[HSE06] monoclinic HfO2 (P21/c), N on O's site next to interstitial Li, in its lowest form at each charge (remark: the pair may not be bound; the supercell may bias an open shell's anisotropy; not checked against measurements): Fermi level above EV at which the stable charge state changes between +3 and +2, for a hydrostatic volume change of -1.5% = 1.424 eV, Fermi level above EV at which the stable charge state changes between +3 and +2, for a hydrostatic volume change of +1.5% = 1.428 eV, (+3/+2) charge transition level above the VBM at -2% biaxial strain in the (001) plane = 1.416 eV, thermodynamic transition level ε(+3/+2) relative to the valence band maximum, uniaxial stress along [100] giving -1% strain = 1.422 eV, thermodynamic transition level ε(+3/+2) relative to the valence band maximum, uniaxial stress along [100] giving +1% strain = 1.403 eV